Calculated properties

* Co(CH2CHCH)(CO)3 adsorbed on the Co/Si termination of CoSi(100): rev-vdW-DF2 net adsorbate charge (Bader partitioning of the electron density) -1.43 e, adsorption-induced work function change at a coverage of one adsorbate per 1.56 nm² 0.37 eV, upper end of the adsorbate's harmonic vibrational spectrum 3104 cm^-1
* SiH/W(110), slab area 1.14 × 10⁻¹⁴ cm² per cell: r2SCAN+rVV10//rev-vdW-DF2 average formation energy per adsorbate at a coverage of 0.9 nm⁻², relative to gas-phase SiH4 and H2 -1.90 eV, average formation energy per adsorbate at a coverage of 2.6 nm⁻², relative to gas-phase SiH4 and H2 -1.92 eV, average formation energy per adsorbate at a coverage of 5.3 nm⁻², relative to gas-phase SiH4 and H2 -1.93 eV, average formation energy per adsorbate at a coverage of 7.9 nm⁻², relative to gas-phase SiH4 and H2 -1.90 eV, average formation energy per adsorbate at a coverage of 10.5 nm⁻², relative to gas-phase SiH4 and H2 -1.70 eV, average formation energy per adsorbate at a coverage of 12.3 nm⁻², relative to gas-phase SiH4 and H2 -1.45 eV
* SiF2 on Mo(321): detailed balance with unit sticking on r2SCAN+rVV10//rev-vdW-DF2 (remark: the same calculation in rev-vdW-DF2 missed its lab check on binding energies) log10 k_des(200 °C) in s⁻¹ -19.8, log10 k_des(300 °C) in s⁻¹ -13.5, log10 k_des(400 °C) in s⁻¹ -9.0
* gas-phase dissociative ionization e⁻ + SiMe2Br2 → SiMeBr2⁺ + CH3 + 2 e⁻: B2GP-PLYP-D3(BJ)//ωB97X-D3(BJ) (remark: not checked against measurements) reaction threshold energy from thermochemistry at 0 K 10.91 eV
* InP (indium phosphide) (F-43m), (111)[11-2] shear at a constant hydrostatic pressure of 8 GPa, other stress components relaxed, stress and strain relative to the hydrostatic state: r2SCAN bond distance r_In–P (bond with the largest elongation, shear strain 17.5%) 2.494 Å, bond distance r_In–P (bond with the largest elongation, shear strain 21%) 2.498 Å, bond distance r_In–P (bond with the largest elongation, shear strain 24.5%) 2.503 Å, bond distance r_In–P (bond with the largest elongation, shear strain 28%) 2.508 Å, bond distance r_In–P (bond with the largest elongation, shear strain 31.5%) 2.514 Å, bond distance r_In–P (bond with the largest elongation, shear strain 35%) 2.519 Å
* the reaction CHCC* → CH* + C2* on Si-terminated CoSi2(111) precovered with 16.1 Si per nm², 1.12 nm² cell: harmonic transition-state theory on RPBE//rev-vdW-DF2 (remark: the barrier may be too high, as the path starts above the reactants' lowest state; the surface itself rearranges) log10(kf/s⁻¹) at 200 °C -15.9, log10(kf/s⁻¹) at 300 °C -10.9, log10(kf/s⁻¹) at 400 °C -7.4
* (0001) surface of β-Si3N4 bearing 6.0 NH2 and 6.0 NH per square nanometer, band of the wag of CH2 bonded to C and Si (mixed with the rock of CH3 bonded to C; one mode per cell) at the reacting site after the step N-H* + Si(nPr)Cl3 → N-Si(nPr)Cl2* + HCl, computational cell 1.5 nm² in area: PBEsol (remark: not checked against measurements; the product may have lower forms) absolute IR intensity A per cell (E-field perpendicular to the surface) 0.9 km/mol
* V_O with added H near the a-SiO2/a-InGaZnO4 interface, z = 0.8 Å into amorphous InGaZnO4, with z = 0 at interface 1: r2SCAN (remark: one site in one model; a lower structure may be missing; the passivant doesn't stay bonded at the defect; includes a wider rearrangement of the stack; not checked against measurements) binding energy versus interstitial H 4.1 Å into amorphous SiO2, positive if bound, p-type limit with EF at the a-InGaZnO4 VBM 1.16 eV, Eb (positive if bound) vs. interstitial H 4.1 Å into amorphous SiO2, EF at the conduction band minimum of amorphous InGaZnO4 1.16 eV
* Ce-doped polar orthorhombic Hf0.5Zr0.5O2 (Pca2₁) with Ce on 6.25% of cation sites, in-plane lattice fixed to the polar phase's (001) plane at -2% biaxial strain, most stable orientation of this phase, one Hf15Zr15Ce2O64 special quasirandom structure: r2SCAN+rVV10 (remark: not checked against measurements) pseudocubic lattice parameter, shortest axis 4.965 Å, intermediate pseudo-cubic cell parameter 5.165 Å, longest edge of the pseudocubic cell 5.291 Å
* rutile-structured TiO2 with 2 lanthanum substituted for titanium and 1 missing oxygen atom per 12 formula units, lowest-energy configuration found, relaxed to zero stress, space group P1, parent rutile axes with a ≤ b: PBEsol (remark: the same calculation in PBEsol on the r2SCAN+rVV10 structure missed its lab check; the rutile cell is probably only metastable; the rutile cell is partly reconstructed; the rutile cell can't hold a distortion that may lower it) optical dielectric constant ε_opt (E ∥ a) 5.81, ε∞ along b 6.14, c-axis electronic dielectric constant 6.34
* a-Si:H (10% H, H12Si108 cell), reaction Si-Si + NH3 → Si-NH2 + H-Si of one molecule with one Si-Si bond, averaged over 3 representative bonds: r2SCAN on r2SCAN+rVV10 geometries (remark: the same calculation in r2SCAN+rVV10 missed its lab check on reaction energies; a learned potential made the glass; some cells of the glass have a lower form; many such bonds gave no path; at some sites the search may have missed a lower form) reaction energy relative to the gas-phase molecule and the pristine glass (negative = exothermic) 1.71 eV
* CdI2-type HfS2, Sn_{Hf}: HSE06 ZPL (h⁺ capture at q = -1) 1.58 eV, Franck-Condon shift dFC for capture of a hole by a center of charge -1 0.33 eV, mean phonon energy ħω for hole capture at q = -1 35 meV, Huang–Rhys factor S (lower bound, hole capture, q = -1) 9.4, classical activation energy for non-radiative capture of a hole by the defect with charge -1 1.18 eV, vertical emission energy for radiative hole capture by the -1 state 1.25 eV